Relaxed structures from a DFT study of interstitial O near the interface of SiO2 on Si(110)

They can include metastable forms and reference structures, such as a clean host or a free molecule. Learned potentials proposed many of the starting structures, and made any amorphous part.

A periodic cell (H12O147Si304), relaxed in HSE06:
463
Lattice="10.8886 11.5491 0 -10.8886 11.5491 0 -0.1241 0.8352 31.0585" pbc="T T T"
Si -2.901 6.102 0.546
Si 1.545 15.646 0.538
Si 1.538 4.091 0.555
Si -9.373 11.858 0.64
Si 7.952 13.733 0.621
Si 2.874 6.055 0.687
Si 1.445 7.907 0.721
Si -8.149 9.865 0.73
Si 2.729 9.877 0.733
Si 1.515 11.881 0.651
Si -2.952 13.713 0.663
Si -2.918 17.633 0.662
Si 2.893 17.594 0.68
Si 1.459 19.442 0.687
Si -4.196 8.032 0.831
Si -2.813 9.921 0.815
Si 8.075 9.934 0.824
Si 6.651 11.78 0.838
Si -7.969 13.743 0.791
Si 2.937 13.755 0.776
Si 6.7 15.705 0.822
Si 6.701 8.039 0.886
Si -4.244 11.76 0.86
Si -4.207 15.687 0.878
Si -1.372 2.209 2.439
Si 0.037 4.128 2.444
Si -1.37 6.048 2.413
Si 0.044 15.669 2.439
Si 0.02 0.302 2.508
Si 0.02 11.852 2.519
Si -1.372 13.756 2.458
Si -1.356 17.59 2.466
Si -0.001 7.959 2.585
Si -1.337 9.909 2.63
Si 0.007 19.508 2.56
Si -1.333 21.459 2.63
Si 4.075 6.043 2.71
Si -6.878 9.877 2.709
Si 4.005 9.894 2.712
Si 4.087 17.589 2.702
Si -5.487 7.988 2.765
Si 5.384 7.997 2.794
Si -5.534 11.797 2.784
Si 5.364 11.808 2.769
Si -6.823 13.754 2.809
Si 4.084 13.77 2.793
Si -5.483 15.673 2.805
Si 5.435 15.684 2.77
Si -2.688 6.048 4.438
Si 8.195 13.75 4.45
Si 1.29 4.133 4.483
Si -9.586 11.832 4.513
Si 1.306 11.837 4.52
Si -2.699 13.751 4.464
Si 1.297 15.679 4.476
Si -2.695 17.595 4.467
Si 1.307 19.514 4.537
Si 2.658 6.047 4.568
Si -4.05 7.971 4.592
Si 1.305 7.967 4.556
Si 6.834 7.973 4.611
Si -8.245 9.896 4.586
Si -2.7 9.903 4.561
Si 2.643 9.902 4.594
Si 8.188 9.901 4.56
Si -4.061 11.822 4.589
Si 6.829 11.824 4.582
Si -8.251 13.76 4.626
Si 2.651 13.763 4.613
Si -4.047 15.675 4.615
Si 6.851 15.677 4.595
Si 2.664 17.595 4.556
Si -1.385 2.197 6.417
Si -0.038 4.129 6.429
Si -1.387 6.054 6.416
Si -1.386 13.75 6.426
Si -0.035 15.678 6.424
Si -1.388 17.602 6.432
Si -0.031 0.275 6.455
Si 4.059 6.046 6.469
Si -5.459 7.972 6.48
Si -0.031 7.971 6.489
Si 5.426 7.972 6.499
Si -6.828 9.9 6.472
Si -1.376 9.901 6.494
Si 4.059 9.901 6.481
Si -5.463 11.829 6.481
Si -0.03 11.829 6.461
Si 5.428 11.828 6.478
Si -6.83 13.756 6.497
Si 4.064 13.756 6.489
Si -5.456 15.676 6.498
Si 5.438 15.676 6.479
Si 4.063 17.595 6.456
Si -0.03 19.519 6.473
Si -1.379 21.447 6.493
Si -2.757 6.054 8.345
Si 8.134 13.748 8.346
Si 1.337 15.676 8.35
Si 1.335 4.127 8.357
Si 2.702 6.048 8.393
Si -4.118 7.975 8.409
Si 1.345 7.974 8.405
Si 6.768 7.975 8.425
Si -8.183 9.899 8.4
Si -2.759 9.899 8.398
Si 2.705 9.9 8.411
Si 8.129 9.898 8.399
Si -9.545 11.824 8.374
Si -4.116 11.827 8.402
Si 1.344 11.827 8.38
Si 6.772 11.824 8.403
Si -8.19 13.753 8.406
Si -2.756 13.751 8.354
Si 2.701 13.753 8.399
Si -4.114 15.676 8.416
Si 6.778 15.675 8.399
Si -2.759 17.603 8.359
Si 2.705 17.598 8.378
Si 1.346 19.522 8.386
Si -1.392 2.196 10.267
Si -0.036 4.128 10.276
Si -1.392 6.056 10.269
Si 4.052 6.054 10.321
Si -5.475 7.976 10.333
Si -0.025 7.975 10.331
Si -6.835 9.899 10.334
Si -1.386 9.898 10.308
Si 4.05 9.897 10.347
Si -10.918 11.821 10.292
Si -5.479 11.825 10.317
Si -0.031 11.823 10.297
Si 5.41 11.822 10.323
Si 4.051 13.748 10.32
Si -6.839 13.752 10.326
Si -1.391 13.75 10.273
Si -5.478 15.677 10.332
Si -0.034 15.679 10.27
Si 5.412 15.674 10.313
Si -1.392 17.607 10.275
Si 4.055 17.6 10.305
Si -0.022 19.524 10.31
Si -1.387 21.444 10.307
Si 5.413 7.976 10.353
Si 1.319 4.135 12.205
Si -2.755 6.055 12.19
Si 2.685 6.054 12.237
Si -2.744 9.898 12.228
Si 8.149 9.895 12.233
Si -9.568 11.814 12.223
Si -4.109 11.818 12.223
Si 1.317 11.814 12.23
Si 6.777 11.807 12.233
Si -8.223 13.749 12.225
Si 2.665 13.745 12.218
Si 8.131 13.741 12.188
Si -2.757 13.751 12.195
Si -4.111 15.683 12.24
Si 1.321 15.683 12.197
Si 6.778 15.673 12.221
Si -2.749 17.609 12.201
Si 2.687 17.603 12.215
Si 1.327 19.527 12.248
Si -4.112 7.984 12.255
Si 1.325 7.977 12.278
Si 6.775 7.984 12.277
Si -8.2 9.9 12.258
Si 2.686 9.9 12.277
Si -1.373 2.188 14.081
Si -0.041 4.123 14.124
Si -1.407 6.052 14.115
Si 4.061 6.073 14.146
Si -5.49 11.827 14.123
Si 5.405 11.817 14.149
Si -6.837 13.741 14.114
Si 4.049 13.723 14.106
Si -1.379 13.751 14.094
Si -5.494 15.668 14.149
Si -0.034 15.68 14.118
Si 5.384 15.656 14.116
Si -1.395 17.615 14.116
Si 4.066 17.618 14.118
Si -5.49 7.996 14.174
Si -0.053 7.975 14.214
Si 5.403 7.993 14.212
Si -6.864 9.906 14.207
Si -1.409 9.898 14.17
Si 4.02 9.897 14.231
Si -0.042 11.819 14.155
Si -0.023 19.53 14.187
Si -1.4 21.437 14.166
Si -0.031 23.36 14.15
Si -2.876 6.039 15.945
Si 1.453 15.663 15.946
Si 1.43 4.107 15.967
Si -2.857 9.911 16.03
Si 8.066 9.898 16.048
Si -4.132 11.873 16.029
Si 6.786 11.853 16.047
Si 2.746 13.708 16.042
Si 8.207 13.749 16.008
Si -2.692 13.756 16.023
Si -4.12 15.65 16.05
Si 6.752 15.618 16.014
Si -2.825 17.603 15.978
Si 2.708 17.627 16.022
Si 2.694 6.058 16.055
Si -9.567 11.844 16.083
Si 1.303 11.844 16.091
Si -8.139 13.721 16.05
Si -4.221 7.987 16.16
Si 1.28 7.964 16.203
Si 6.689 7.982 16.193
Si -8.21 9.905 16.174
Si 2.652 9.903 16.195
Si 1.294 19.526 16.155
Si -1.493 5.838 17.793
Si 0.17 15.748 17.848
Si -1.399 17.486 17.798
Si -1.273 2.307 17.924
Si 0.149 4.18 17.878
Si -0.479 7.947 17.873
Si -1.264 13.89 17.925
Si 4.005 5.983 17.997
Si -1.561 10.037 17.971
Si -5.434 11.838 17.982
Si -0.058 11.829 18.031
Si 5.469 11.803 17.992
Si -6.795 13.745 17.987
Si 4.094 13.712 17.973
Si 5.411 15.64 17.951
Si -5.449 15.662 18.006
Si 4.027 17.54 17.958
Si -0.221 19.509 18.003
Si -1.483 21.51 17.951
Si -0.05 23.359 18.01
Si -5.598 7.946 18.148
Si 5.272 7.933 18.17
Si -6.877 9.989 18.163
Si 4.003 9.988 18.162
O -2.353 5.423 19.128
O 8.554 14.249 19.118
O -2.286 14.321 19.14
O -2.315 17.061 19.105
H -7.696 13.744 19.177
H 3.197 13.725 19.165
O 0.928 4.397 19.325
O 3.054 5.932 19.34
O 8.538 10.121 19.345
O 6.42 11.706 19.33
O -4.402 11.862 19.261
O 6.311 15.608 19.327
O 0.992 15.886 19.281
O 3.099 17.46 19.306
O -2.393 10.151 19.38
O -10.025 11.598 19.358
O 0.839 11.561 19.383
O -4.525 15.669 19.373
O -4.706 7.703 19.51
H -0.396 7.778 19.531
O -7.753 10.297 19.533
O 3.167 10.358 19.549
O 6.093 7.655 19.585
Si -3.013 4.051 19.713
Si -2.944 15.692 19.705
Si -3.52 10.937 20.249
Si 1.906 16.863 20.205
Si 1.896 5.301 20.259
Si -9.122 10.666 20.332
Si 1.779 10.654 20.335
Si 7.428 10.853 20.26
Si 0.291 19.466 20.286
O 1.169 9.186 20.632
O 1.07 20.815 20.721
O 1.051 18.11 20.769
O 1.097 6.529 20.947
Si 0.296 7.902 20.974
O -4.44 9.832 20.958
H -1.024 19.485 20.951
Si -4.612 8.219 21.05
Si 6.136 8.162 21.116
O 6.666 9.686 21.076
O -2.798 3.994 21.272
O 8.07 11.883 21.32
O -2.626 15.699 21.258
O -2.861 11.888 21.364
O 2.487 16.035 21.447
O 2.49 4.425 21.453
O -8.957 11.483 21.696
O -3.434 7.477 21.826
O -6.035 7.99 21.806
O 4.658 8.177 21.789
O 1.855 11.397 21.75
O -0.737 8.138 22.122
O -3.861 18.74 22.073
O 2.974 13.607 22.341
O -7.79 13.619 22.434
O 4.911 15.405 22.352
O -5.964 15.531 22.378
Si 3.313 15.179 22.515
O -1.638 5.982 22.597
Si -7.545 15.205 22.564
Si -2.26 4.539 22.694
Si -2.185 16.122 22.73
Si 7.709 12.327 22.837
O -4.296 13.589 22.783
O -1.684 17.668 22.822
Si -2.169 7.553 22.934
Si -3.288 12.341 22.862
Si 2 12.479 22.949
O 6.649 13.529 22.881
Si -8.823 12.49 22.951
O -1.073 3.551 23.164
O -0.994 15.174 23.234
Si -2.764 18.792 23.286
O 0.699 1.651 23.44
Si -6.322 8.218 23.381
Si 4.477 8.308 23.395
O -2.44 9.177 23.373
O 0.607 13.135 23.438
Si 6.058 14.929 23.41
Si -4.826 14.969 23.396
O -2.444 20.383 23.447
O -3.604 4.404 23.614
O 6.979 11.099 23.553
O -4.087 11.187 23.624
O 9.053 12.648 23.647
O -3.552 15.946 23.596
O -7.559 9.217 23.651
O 3.244 9.275 23.724
O -1.955 12.743 23.667
Si -0.713 2.211 23.97
O 4.147 6.849 24.022
O 5.859 8.861 24.034
H 0.297 9.633 24.02
Si -0.761 13.765 23.998
O 2.899 15.547 24.043
O 4.131 18.334 24.018
O 2.935 4.059 24.087
O -4.999 8.803 24.086
Si -3.675 9.728 24.208
Si 7.252 9.67 24.201
O -8.216 11.681 24.211
O 2.627 11.72 24.231
H 0.504 20.537 24.451
O 0.867 21.421 24.476
O -2.501 7.091 24.565
Si -8.438 10.139 24.653
O 0.834 9.811 24.793
Si 2.397 10.198 24.756
O -5.554 14.799 24.839
O 5.297 14.777 24.841
O -3.039 18.382 24.85
Si 3.85 15.3 25.341
Si -6.984 15.348 25.371
Si 3.61 18.199 25.543
O -0.756 2.546 25.561
Si 3.706 6.703 25.578
O -0.786 14.06 25.595
O 2.011 18.5 25.636
O 2.127 6.995 25.733
O 7.629 9.903 25.751
O -3.301 9.978 25.764
O -0.587 18.674 25.934
O -1.822 4.92 26.003
Si -1.945 6.546 25.958
O 4.083 5.227 26.116
O -0.441 7.103 26.14
O -1.819 16.412 26.142
O 3.947 16.723 26.108
Si -2.068 18.007 26.094
O -7.988 9.916 26.199
O 2.927 9.995 26.271
H 6.799 12.272 26.265
O -7.635 14.25 26.341
O 3.204 14.183 26.292
O -6.493 7.769 26.386
O 4.503 7.856 26.373
H -4.266 12.278 26.375
Si -1.398 3.522 26.683
Si 0.823 18.567 26.726
Si -4.131 10.889 26.81
Si 6.832 10.9 26.766
Si -1.422 14.975 26.766
Si 0.974 7.069 26.856
O 5.345 10.337 26.933
Si -6.8 9.216 27.042
O -5.58 10.236 26.994
Si 4.152 9.287 27.052
O -2.825 7.025 27.254
O 8.194 14.408 27.41
O -2.741 18.568 27.448
O -2.748 14.344 27.454
O -9.493 12.824 27.609
O 1.382 12.826 27.644
Si 2.655 13.804 27.746
O 0.916 17.288 27.678
O 1.02 19.829 27.698
O 1.18 5.82 27.839
O 1.148 8.352 27.806
Si -8.221 13.801 27.763
O -0.354 3.744 27.905
O -0.391 15.131 28.006
O 7.516 10.85 28.227
O -3.395 10.841 28.253
O -1.018 12.02 28.396
O 9.891 12.002 28.382
O -1.157 9.419 28.516
O 2.195 15.157 28.513
O -1.18 20.953 28.535
O 2.191 3.558 28.587
Si 0.868 4.482 28.642
O -7.052 8.862 28.608
O 3.938 8.921 28.615
O -7.11 13.009 28.636
O 3.787 13.043 28.617
Si 0.821 15.998 28.615
O -3.505 4.986 28.691
Si -3.463 6.585 28.668
O -4.973 7.162 28.823
Si -10.323 12.09 28.778
Si 0.536 12.128 28.822
Si -3.424 14.902 28.814
Si 7.491 14.944 28.764
O -3.497 16.497 28.751
Si -3.455 18.092 28.81
Si 0.392 9.194 28.927
Si -1.944 10.781 28.899
Si 8.953 10.785 28.905
O -4.943 14.389 28.9
O 5.978 14.396 28.866
O -4.96 18.679 28.901
Si 0.382 20.704 28.873
O 1.139 22.134 28.943
O 1.117 10.636 29.05
Si -6.124 7.986 29.609
Si 4.785 8.004 29.645
Si -6.067 13.589 29.721
Si 4.842 13.617 29.693
O -2.591 7.026 29.991
O -2.574 14.469 30.136
O 8.336 14.512 30.094
O -2.582 18.527 30.117
O 0.556 4.817 30.198
O -10.198 12.843 30.207
O 0.659 12.912 30.236
O 0.588 16.408 30.162
O 0.506 20.037 30.335
O 3.761 7.031 30.44
O 0.451 8.52 30.392
O 3.788 18.536 30.437
O -2.035 10.857 30.507
O 8.843 10.866 30.507
O -5.379 8.993 30.63
H -7.333 10.706 30.647
O -5.342 12.431 30.579
O 5.553 12.453 30.558
O 5.536 8.993 30.672
H 3.555 10.707 30.658
O -6.87 14.556 30.737
O 4.025 14.578 30.708
H -5.296 16.575 30.811
H 5.594 16.563 30.771

A periodic cell (H12O147Si304, charge -1, net moment 1 μB), relaxed in HSE06:
463
Lattice="10.8886 11.5491 0 -10.8886 11.5491 0 -0.1241 0.8352 31.0585" pbc="T T T"
Si 1.527 4.096 0.54
Si -2.934 6.086 0.639
Si -9.373 11.863 0.642
Si 1.506 11.863 0.643
Si 1.525 15.638 0.551
Si 2.871 6.05 0.683
Si 1.438 7.897 0.681
Si -8.156 9.866 0.738
Si 2.726 9.865 0.729
Si -2.959 13.712 0.657
Si 7.931 13.712 0.655
Si -2.924 17.633 0.652
Si 2.863 17.591 0.698
Si 1.443 19.449 0.695
Si -2.835 9.925 0.813
Si 8.065 9.931 0.821
Si 2.913 13.745 0.791
Si -7.977 13.753 0.792
Si -4.215 8.032 0.863
Si 6.691 8.035 0.874
Si -4.264 11.765 0.858
Si 6.627 11.765 0.859
Si -4.21 15.686 0.871
Si 6.676 15.684 0.867
Si 0.032 4.122 2.44
Si 0.03 15.665 2.447
Si 0.017 0.299 2.51
Si -1.378 2.204 2.452
Si -1.372 6.043 2.452
Si 0.011 11.845 2.512
Si -1.381 13.749 2.456
Si -1.366 17.59 2.462
Si -0.006 7.959 2.555
Si -1.349 9.906 2.622
Si -0.004 19.509 2.566
Si -1.342 21.459 2.629
Si 4.073 6.041 2.706
Si -6.889 9.882 2.72
Si 3.996 9.882 2.712
Si 4.072 17.587 2.713
Si -5.507 7.991 2.788
Si 5.384 7.993 2.789
Si -5.542 11.801 2.788
Si 5.346 11.798 2.786
Si -6.828 13.759 2.809
Si 4.061 13.757 2.808
Si -5.483 15.673 2.802
Si 5.407 15.671 2.8
Si 1.289 4.131 4.478
Si -2.696 6.044 4.462
Si 1.299 7.965 4.531
Si -9.59 11.832 4.518
Si 1.296 11.829 4.517
Si -2.701 13.747 4.463
Si 8.19 13.747 4.461
Si 1.29 15.677 4.482
Si -2.696 17.593 4.466
Si 1.301 19.514 4.542
Si 2.657 6.046 4.561
Si -4.056 7.97 4.606
Si 6.833 7.972 4.607
Si -8.251 9.897 4.598
Si -2.704 9.9 4.56
Si 2.638 9.896 4.592
Si 8.186 9.901 4.562
Si -4.065 11.82 4.59
Si 6.825 11.821 4.588
Si -8.252 13.759 4.628
Si 2.637 13.756 4.627
Si -4.047 15.673 4.612
Si 6.842 15.673 4.61
Si 2.656 17.593 4.568
Si -1.384 2.198 6.423
Si -0.035 4.129 6.428
Si -1.388 6.052 6.43
Si -1.385 13.746 6.425
Si -0.036 15.677 6.43
Si -1.387 17.601 6.432
Si -0.03 0.276 6.461
Si 4.062 6.045 6.461
Si -5.459 7.971 6.496
Si -0.031 7.969 6.466
Si 5.429 7.971 6.496
Si -6.827 9.899 6.479
Si -1.379 9.898 6.492
Si 4.061 9.9 6.475
Si -5.461 11.828 6.485
Si -0.031 11.824 6.46
Si 5.429 11.827 6.484
Si -6.827 13.755 6.497
Si 4.062 13.754 6.496
Si -5.454 15.675 6.495
Si 5.436 15.673 6.494
Si 4.062 17.594 6.464
Si -0.03 19.518 6.478
Si -1.377 21.447 6.494
Si 1.342 4.127 8.354
Si 2.709 6.049 8.384
Si -2.753 6.052 8.359
Si -4.113 7.975 8.422
Si 1.351 7.974 8.374
Si 6.774 7.976 8.422
Si -8.177 9.899 8.409
Si -2.754 9.899 8.4
Si 2.711 9.899 8.404
Si 8.136 9.898 8.4
Si -9.538 11.825 8.378
Si -4.111 11.826 8.405
Si 1.349 11.825 8.376
Si 6.779 11.826 8.404
Si -2.75 13.75 8.354
Si 8.14 13.75 8.352
Si -8.184 13.753 8.408
Si 2.705 13.752 8.407
Si -4.107 15.675 8.412
Si 1.342 15.676 8.353
Si 6.782 15.675 8.41
Si -2.753 17.603 8.359
Si 2.71 17.597 8.387
Si 1.351 19.522 8.39
Si -1.378 2.199 10.269
Si -0.023 4.13 10.276
Si -1.381 6.057 10.275
Si 4.064 6.052 10.311
Si -0.013 7.977 10.292
Si 5.423 7.978 10.348
Si -6.825 9.898 10.341
Si -1.376 9.898 10.306
Si 4.063 9.901 10.337
Si -10.906 11.822 10.298
Si -5.47 11.825 10.324
Si -0.019 11.823 10.296
Si 5.421 11.825 10.322
Si -1.38 13.749 10.27
Si -6.829 13.751 10.328
Si 4.06 13.751 10.325
Si -5.468 15.676 10.327
Si -0.023 15.68 10.274
Si 5.421 15.675 10.326
Si -1.382 17.607 10.274
Si 4.065 17.602 10.313
Si -0.011 19.525 10.314
Si -1.375 21.446 10.307
Si -5.463 7.976 10.351
Si 1.335 4.136 12.204
Si -2.735 6.057 12.205
Si 2.702 6.057 12.223
Si 1.342 7.981 12.219
Si -2.725 9.9 12.234
Si 8.162 9.898 12.23
Si -9.551 11.815 12.229
Si -4.095 11.814 12.228
Si 1.334 11.818 12.227
Si 6.794 11.814 12.228
Si -8.206 13.749 12.23
Si -2.745 13.748 12.19
Si 8.147 13.747 12.189
Si 2.683 13.75 12.228
Si -4.097 15.68 12.234
Si 1.336 15.686 12.2
Si 6.795 15.679 12.23
Si -2.74 17.608 12.197
Si 2.705 17.606 12.227
Si -4.094 7.986 12.273
Si 6.789 7.987 12.271
Si -8.182 9.9 12.268
Si 2.703 9.903 12.262
Si 1.342 19.528 12.252
Si -1.357 2.196 14.083
Si -0.02 4.13 14.125
Si -1.378 6.068 14.12
Si 4.08 6.074 14.133
Si -0.01 7.981 14.142
Si -5.46 11.823 14.144
Si 5.424 11.823 14.139
Si -6.811 13.735 14.117
Si -1.364 13.745 14.086
Si 4.079 13.737 14.114
Si -5.478 15.67 14.141
Si -0.025 15.677 14.115
Si 5.421 15.668 14.14
Si -1.386 17.614 14.113
Si 4.095 17.625 14.129
Si -5.453 7.998 14.211
Si 5.416 7.998 14.201
Si -6.839 9.903 14.217
Si -1.382 9.891 14.166
Si 4.038 9.908 14.217
Si -0.021 11.818 14.151
Si -0.016 19.528 14.183
Si -1.386 21.442 14.163
Si -0.017 23.366 14.153
Si 1.468 15.657 15.937
Si 1.464 4.114 15.956
Si -2.784 6.066 16.003
Si 2.711 6.079 16.029
Si 8.075 9.905 16.04
Si -4.087 11.848 16.047
Si 6.792 11.859 16.046
Si 2.775 13.714 16.047
Si -2.681 13.756 16.011
Si 8.223 13.753 16.009
Si -4.107 15.65 16.044
Si 6.81 15.653 16.03
Si -2.821 17.609 15.971
Si 2.719 17.619 16.018
Si 1.282 7.973 16.107
Si -2.777 9.904 16.07
Si 1.329 11.849 16.084
Si -9.551 11.853 16.085
Si -8.111 13.723 16.054
Si 1.305 19.52 16.147
Si -4.164 7.993 16.198
Si 6.696 7.99 16.187
Si -8.212 9.902 16.164
Si 2.665 9.896 16.165
Si -1.357 5.942 17.84
Si 0.174 15.751 17.83
Si -1.386 17.493 17.783
Si -1.236 2.34 17.906
Si 0.197 4.202 17.874
Si -0.222 7.977 17.916
Si -1.25 13.888 17.901
Si -1.464 21.52 17.936
Si 4.008 5.99 17.987
Si -1.435 9.981 17.99
Si -5.419 11.802 17.987
Si -0.023 11.848 18.031
Si 5.46 11.789 17.986
Si -6.758 13.733 17.992
Si 4.132 13.729 17.983
Si -5.438 15.67 18
Si 5.468 15.652 17.968
Si 4.041 17.521 17.95
Si -0.209 19.515 17.991
Si -0.04 23.378 18.012
Si -5.609 7.937 18.153
Si 5.273 7.939 18.16
Si -6.892 9.983 18.151
Si 3.979 9.978 18.163
O -2.295 5.497 19.123
O -2.292 14.315 19.106
O 8.594 14.301 19.1
O -2.293 17.061 19.096
H -7.664 13.731 19.177
H 3.233 13.753 19.171
O 1.011 4.348 19.303
O 3.092 5.936 19.338
O -2.351 10.12 19.348
O 8.557 10.115 19.331
O -4.454 11.723 19.315
O 6.433 11.695 19.31
O 6.373 15.669 19.349
O 0.99 15.896 19.266
O 3.123 17.434 19.308
O -10.027 11.614 19.371
O 0.915 11.691 19.366
O -4.51 15.685 19.368
O -7.756 10.311 19.528
O 3.142 10.323 19.543
O -4.817 7.661 19.584
O 6.1 7.67 19.575
Si -2.936 4.122 19.688
Si -2.926 15.69 19.686
Si 1.861 5.39 20.234
Si 7.443 10.848 20.239
Si -3.465 10.854 20.25
Si 1.911 16.859 20.194
Si 1.725 10.63 20.307
Si -9.122 10.678 20.335
Si 0.302 19.471 20.275
O 0.966 9.233 20.43
O 0.979 6.61 20.727
H -1.086 7.934 20.734
O 1.071 20.825 20.722
O 1.074 18.121 20.753
H -1.013 19.48 20.938
Si -4.783 8.181 21.111
Si 6.151 8.17 21.109
O -4.262 9.709 21.059
O 6.692 9.691 21.074
O -2.639 4.07 21.245
O -2.582 15.676 21.236
Si 0.283 7.996 21.31
O -2.825 11.881 21.317
O 8.087 11.887 21.292
O 2.466 16.025 21.445
O 2.456 4.552 21.478
O 1.86 11.349 21.742
O -8.957 11.481 21.715
O -6.268 8.21 21.776
O 4.691 8.183 21.806
O -3.82 18.749 22.045
O -3.905 7.22 22.079
O 2.964 13.582 22.318
O 4.89 15.404 22.33
O -5.979 15.536 22.348
O -7.843 13.675 22.36
Si 3.291 15.149 22.497
Si -7.576 15.263 22.523
Si -2.221 4.57 22.704
O -1.75 6.113 22.747
O -4.323 13.565 22.747
Si -2.168 16.119 22.711
O 0.36 8.169 22.846
Si 7.702 12.336 22.798
Si -3.253 12.367 22.799
O 6.594 13.498 22.816
O -1.67 17.665 22.806
Si 1.993 12.436 22.932
Si -8.833 12.537 22.931
O -0.993 3.68 23.236
Si -2.746 7.293 23.244
O -0.964 15.207 23.244
Si -2.742 18.793 23.27
O 0.681 1.682 23.429
Si -6.473 8.328 23.377
Si 4.52 8.318 23.415
O -2.536 8.9 23.406
O 0.611 13.145 23.403
Si 6.04 14.903 23.367
Si -4.838 14.963 23.353
O -2.38 20.375 23.457
O -3.591 4.35 23.558
O 7.043 11.091 23.55
O -3.978 11.16 23.553
O -1.955 12.8 23.628
O 9.024 12.774 23.586
O -3.55 15.923 23.552
O -7.722 9.27 23.728
H 0.621 9.065 23.815
O 3.397 9.364 23.797
Si -0.709 2.272 23.971
O 4.132 6.859 24.016
O 5.947 8.803 24.036
O -5.121 8.913 24.049
Si -0.735 13.782 23.98
O 2.897 15.529 24.031
O 4.073 18.408 23.985
O 2.922 4.052 24.067
Si -3.713 9.711 24.179
Si 7.305 9.659 24.201
O -8.218 11.771 24.224
O 2.618 11.751 24.249
O 0.877 9.753 24.608
H 0.358 20.764 24.596
O 0.776 21.623 24.627
Si -8.512 10.26 24.734
O -3.014 6.864 24.808
Si 2.379 10.207 24.75
O -5.555 14.807 24.806
O 5.307 14.78 24.815
O -3.03 18.366 24.83
Si -6.99 15.346 25.34
Si 3.862 15.309 25.319
Si 3.618 6.689 25.544
Si 3.588 18.227 25.52
O -0.784 2.53 25.577
O -0.78 14.058 25.586
O 1.989 18.493 25.647
O 2.025 6.916 25.664
O -3.326 9.938 25.729
O 7.667 9.912 25.754
O -0.6 18.683 25.948
O -0.605 7.118 25.984
O -1.87 4.868 26.122
O 4.038 5.223 26.095
Si -2.082 6.473 26.072
O -1.82 16.41 26.143
O 3.972 16.752 26.053
Si -2.077 18.003 26.085
H 6.716 12.236 26.248
O -8.007 10.003 26.259
O 2.899 10.054 26.301
H -4.251 12.258 26.301
O -7.62 14.232 26.312
O 3.238 14.216 26.311
O -6.534 7.81 26.368
O 4.373 7.835 26.385
Si -1.431 3.447 26.743
Si 0.822 7.056 26.719
Si 0.808 18.571 26.74
Si -4.129 10.881 26.778
Si 6.814 10.871 26.76
Si -1.421 14.97 26.756
O 5.364 10.238 26.947
O -5.58 10.245 26.993
Si -6.818 9.247 27.055
Si 4.089 9.281 27.053
O -2.806 7.02 27.413
O -2.749 14.341 27.448
O 8.147 14.341 27.448
O -2.764 18.566 27.433
O -9.497 12.849 27.606
O 1.377 12.841 27.623
O 0.916 5.8 27.724
O 1.04 8.319 27.693
Si -8.229 13.836 27.738
Si 2.652 13.813 27.744
O 0.898 17.303 27.707
O 1.015 19.843 27.699
O -0.396 3.619 27.978
O -0.396 15.129 28.001
O -3.391 10.858 28.215
O 7.512 10.878 28.219
O -1.016 12.014 28.387
O 9.892 12.019 28.384
O 2.182 3.631 28.504
O -1.189 9.412 28.528
O 2.187 15.163 28.515
O -1.185 20.971 28.536
Si 0.81 4.482 28.607
O -7.044 8.868 28.619
O 3.891 8.917 28.628
O -7.134 13.048 28.638
O 3.758 13.034 28.635
Si 0.808 15.997 28.622
O -3.51 4.945 28.749
O -3.504 16.498 28.747
Si -3.489 6.543 28.783
Si -10.321 12.11 28.775
Si 0.546 12.108 28.789
Si -3.425 14.903 28.806
Si 7.465 14.9 28.804
Si -3.473 18.095 28.797
O -5.002 7.115 28.882
Si 0.376 9.171 28.864
Si -1.953 10.788 28.891
Si 8.946 10.805 28.9
O -4.946 14.391 28.897
O 5.945 14.383 28.894
O -4.978 18.681 28.887
Si 0.377 20.723 28.872
O 1.136 22.151 28.939
O 1.117 10.607 28.976
Si -6.146 7.978 29.634
Si 4.764 8.002 29.634
Si -6.082 13.612 29.719
Si 4.81 13.602 29.716
O -2.616 6.99 30.09
O -2.578 14.469 30.13
O 8.311 14.465 30.129
O -2.597 18.532 30.104
O 0.568 4.842 30.169
O -10.191 12.858 30.207
O 0.673 12.87 30.216
O 0.57 16.393 30.173
O 0.491 8.493 30.328
O 0.499 20.055 30.336
O 3.759 7.014 30.438
O 3.745 18.541 30.447
O -2.073 10.87 30.496
O 8.83 10.886 30.504
O -5.371 12.446 30.582
O 5.523 12.44 30.582
O -5.391 8.977 30.654
O 5.521 8.988 30.664
H -7.338 10.702 30.656
H 3.548 10.707 30.65
O -6.884 14.585 30.73
O 4.003 14.573 30.727
H -5.299 16.576 30.805
H 5.582 16.566 30.804
